{"formula": "CoMgO6Ti2", "sg": "#146", "xc": "rigid-ion Morse (force field)", "isotropic aggregate VS [km/s]": 4.182, "ΘD (elastic) [K]": 633.2}
{"formula": "AlCo", "sg": "#12", "xc": "PBEsol", "a-axis length [Å]": 8.809, "b [Å]": 2.724, "c-axis length [Å]": 4.098, "crystallographic density Dx [g/cm3]": 6.130, "average nearest-neighbor distance [Å]": 2.449, "cell angle beta (conventional cell) [°]": 108.8, "experiment": "AlCo (Pm-3m): density = 6.1 g/cm³"}
{"formula": "CoCuPt", "sg": "#156", "xc": "SevenNet-l3i5 (machine-learned potential)", "elastic stiffness constant C44 [GPa]": 55.58, "Poisson's ratio (Voigt–Reuss–Hill average)": 0.378, "vL (polycrystal) [km/s]": 5.064, "isotropic aggregate VS [km/s]": 2.243, "ΘD (elastic) [K]": 321.9}
{"formula": "AuCuSn", "sg": "#139", "case": "(001)-oriented surface, 12.8 Å thick film", "xc": "LDA", "surface energy σ [J m-2]": 1.05}